Computed values

Q: What does MS-B86bl give for the Mo-Mn-V-Pt compound Mo₂MnVPt₄ [Cmmm, no. 65] (remark: doubtful)?
A: The magnetization M is 0.30 Bohr magnetons per atom.

Q: What does HSE06 give for TiZr2MoN4 [P3m1]?
A: The magnetization M is 0.19 Bohr magnetons per atom.

Task: estimate the HSE06 result for sodium lanthanum vanadium oxide (NaLaVO₄) [P4/nmm, no. 129] (-2.25% strain along [001], no Poisson relaxation) (remark: not the ground state).
Answer: magnetization M 0.14 Bohr magnetons per atom

Q: What does revTPSS give for VRuO4 [Cmmm] (on the lattice of TaRuO4)?
A: The magnetization M is 0.26 Bohr magnetons per atom.

Q: What does PBEsol give for the Pd-Ni-Au compound Pd₄NiAu [P4/mmm, no. 123] (remark: doubtful)?
A: The magnetization M is 0.31 Bohr magnetons per atom.

Q: What does r2SCAN+rVV10 give for the Ni-Rh-Al compound Ni₂RhAl [P4/mmm, no. 123] (fixed Pt₂RhAl cell)?
A: The magnetization M is 0.39 Bohr magnetons per atom.

Task: estimate the HSEsol result for the Al-Ni-Pt compound AlNi₃Pt₄ [I4/mmm, no. 139].
Answer: magnetization M 0.53 Bohr magnetons per atom

Task: estimate the LDA+U result for Rb2FeRuO6 [R3m].
Answer: magnetization M 0.32 Bohr magnetons per atom

Q: What does PBEsol give for rhombohedral BiFeO₃ [R3c, no. 161] (+2% (101̄0) biaxial strain)?
A: The magnetization M is 0.00 Bohr magnetons per atom.
Measurements on BiFeO3 (perovskite) find a saturation moment per atom of 0.01 μB (in a saturating field, 5 K, weak ferromagnetism of canted antiferromagnet, epitaxial film, SQUID magnetometry).

Q: What does PBEsol give for Rh2Cu3 [I4/mmm] (at 16 GPa) (remark: doubtful)?
A: The magnetization M is 0.02 Bohr magnetons per atom.

Q: What does PBEsol+SOC give for Fe₃Ni₃Sb₂As [P6̄, no. 174] (remark: not the ground state)?
A: The magnetization M is 0.81 Bohr magnetons per atom.

Task: estimate the r2SCAN result for YFeOSe2 [C2/m].
Answer: magnetization M 0.65 Bohr magnetons per atom

Task: estimate the AM05 result for the Mn-Rh-In compound Mn₂RhIn [F4̄3m, no. 216] (fixed Mn₂CoIn cell).
Answer: magnetization M 1.74 Bohr magnetons per atom

Task: estimate the LDA result for Mg4Mn4SnSi2Ge [I4mm].
Answer: magnetization M 0.53 Bohr magnetons per atom

Q: What does AM05 give for gold chromium oxide (Au₂CrO₂) [P3̄m1, no. 164] (-0.5% (0001) biaxial strain) (remark: doubtful: the k-mesh, or the interpolation on it, may be too coarse)?
A: The magnetization M is 0.54 Bohr magnetons per atom.

Q: What does r2SCAN+D3(BJ)-ATM give for Sc3Ti3W2Zn4 [I4/mmm]?
A: The magnetization M is 0.10 Bohr magnetons per atom.

Task: estimate the PBEsol+SOC result for manganese ruthenium silicide (Mn₂RuSi) [Pmmm, no. 47] (remark: doubtful).
Answer: magnetization M 0.50 Bohr magnetons per atom

Q: What does LDA give for iron oxide (Fe₃O₄) [Fd3̄m, no. 227] (remark: doubtful: the run may have ended in a false, metastable or unconverged electronic or spin state)?
A: The magnetization M is 0.86 Bohr magnetons per atom.
Measurements on Fe3O4 (Fd-3m) find a saturation moment per atom of 0.586 μB (inverse spinel, low temperature).

Q: What does rVV10 give for W₂MnS₄Se₂ [P3m1, no. 156] (remark: not the ground state)?
A: The magnetization M is 0.11 Bohr magnetons per atom.

Q: What does LDA give for the Mg-Co-Ga compound MgCoGa [I4mm, no. 107] (fixed MgRuGa cell)?
A: The magnetization M is 0.20 Bohr magnetons per atom.

Q: What does LDA give for Mo3Co [Pm-3n] (remark: doubtful)?
A: The magnetization M is 0.30 Bohr magnetons per atom.

Q: What does LDA give for chromium copper telluride (CrCuTe₄) [P2/m, no. 10] (-1.5% (100) biaxial strain)?
A: The magnetization M is 0.42 Bohr magnetons per atom.

Task: estimate the HSE06 result for yttrium erbium carbide (YErC₄) [Cmmm, no. 65] (fixed LaYC₄ cell).
Answer: magnetization M 0.50 Bohr magnetons per atom

Task: estimate the optB88-vdW result for the Ru-Co compound RuCo₅ [P6̄2m, no. 189].
Answer: magnetization M 0.90 Bohr magnetons per atom

Task: estimate the BEEF-vdW result for the Ru-Ag compound RuAg₃ [P6̄m2, no. 187] (remark: doubtful).
Answer: magnetization M 0.31 Bohr magnetons per atom

Q: What does WC give for the Mn-Pt compound MnPt₅ [Cmmm, no. 65]?
A: The magnetization M is 0.75 Bohr magnetons per atom.

Task: estimate the optB88-vdW result for La₃Fe₆Si₂Ge [C2/m, no. 12].
Answer: magnetization M 0.66 Bohr magnetons per atom

Task: estimate the r2SCAN result for manganese aluminum gallium nitride (Mn₆AlGaN₂) [Fm3̄m, no. 225].
Answer: magnetization M 1.90 Bohr magnetons per atom

Task: estimate the rVV10 result for CuSiO₃ [Pmma, no. 51] (-0.5% (001) biaxial strain) (remark: not the ground state).
Answer: magnetization M 0.20 Bohr magnetons per atom

Task: estimate the r2SCAN+rVV10 result for ZrMn2O6 [P-31m] (at 10 GPa) (remark: not the ground state).
Answer: magnetization M 0.67 Bohr magnetons per atom

Q: What does LDA+U give for the Eu-Mg-Zn-Al compound EuMgZnAl [F4̄3m, no. 216] (P = 1.5 GPa)?
A: The magnetization M is 1.77 Bohr magnetons per atom.

Q: What does HSEsol give for yttrium chromium nitride (Y₂CrN) [C2/m, no. 12]?
A: The magnetization M is 0.82 Bohr magnetons per atom.